{"compound": "amorphous form of AlF₃", "system": "reaction Al(py)* + 3 F* → Al vacancy + AlF3(py)(g) (py = pyridine) at a top Al atom (originally bonded to 5 F), lateral cell area of 1.39 nm²", "method": "rev-vdW-DF2//r2SCAN+rVV10", "remark": "not checked against measurements; one site of one small amorphous model", "etch product desorption energy [eV]": 3.07}
{"compound": "AgCl(100)", "system": "reaction Ag(hfac)* → Ag vacancy + Ag(hfac)(g) at a top Ag atom (originally bonded to 4 Cl), 1.81 nm² cell", "method": "HSE06-D3(BJ)//r2SCAN+rVV10", "remark": "not checked against measurements; includes a rearrangement of the surface; the whole slab distorted, so it may not be the real surface", "etch product desorption energy [eV]": 2.19}
{"compound": "GaF₃(011̄2) (6-fold coordinated site)", "system": "reaction Ga(acac)3* → Ga vacancy + Ga(acac)3(g) at a top Ga atom (originally bonded to 6 F), lateral cell area of 2.01 nm²", "method": "rev-vdW-DF2//r2SCAN+rVV10", "remark": "not checked against measurements; a state may be metastable", "etch product desorption energy [eV]": 2.88}
{"compound": "fluorinated monoclinic ZrO2(-111), with 18.0 F per nm²", "system": "reaction Zr(Me2amd)2* + 2 F* → Zr vacancy + ZrF2(Me2amd)2(g) (Me2amd = N,N'-dimethylacetamidinate) at a top Zr atom (originally bonded to 6 F; already out on the surface, 6.4 Å from its lattice site), in a rebuilt form of the surface, 1.33 nm² cell", "method": "ωB97M-V//r2SCAN+rVV10", "remark": "not checked against measurements; includes a rearrangement of the surface; the last uptake includes an O atom's return to its site; the surface has many rebuilt forms, and lower ones may exist; the surface is metastable, as it has a lower form", "etch product desorption energy [eV]": 4.03}
{"compound": "fluorinated β-Ga₂O₃(010) with 11.6×10¹⁴ F/cm²", "system": "reaction Ga(CF3COO)* + 2 F* → Ga vacancy + GaF2(CF3COO)(g) at a top Ga atom (originally bonded to 3 F and 2 O), lateral cell area of 1.37 nm²", "method": "r2SCAN+rVV10", "remark": "not checked against measurements; the surface is metastable, as it has a lower form", "etch product desorption energy [eV]": 5.63}
{"compound": "β-ZrF₄(100) slab with one ZrF₄ unit added", "system": "reaction Zr(dmae)2* + 2 F* → ZrF2(dmae)2(g) (dmae = 2-dimethylaminoethoxide) at the added Zr atom (originally bonded to 6 F), lateral cell area of 1.54 nm²", "method": "rev-vdW-DF2//r2SCAN+rVV10", "remark": "not checked against measurements", "etch product desorption energy [eV]": 2.69}
{"compound": "surface-chlorinated monoclinic HfO₂(1̄11) (Cl coverage: 9.2 atoms/nm²)", "system": "reaction Hf(SCH3)4* → Hf vacancy + Hf(SCH3)4(g) at a top Hf atom (originally bonded to 4 O and 3 Cl), lateral cell area of 1.31 nm²", "method": "r2SCAN+rVV10", "remark": "not checked against measurements; includes the strain of a crowded layer; may include a rearrangement of the surface", "etch product desorption energy [eV]": 2.96}
{"compound": "LaCl₃(101̄0) facet", "system": "reaction La(CH3COO)3* → La vacancy + La(CH3COO)3(g) at a top La atom (originally bonded to 8 Cl), lateral cell area of 1.96 nm²", "method": "HSE06-D3(BJ)//r2SCAN+rVV10", "remark": "not checked against measurements", "etch product desorption energy [eV]": 5.20}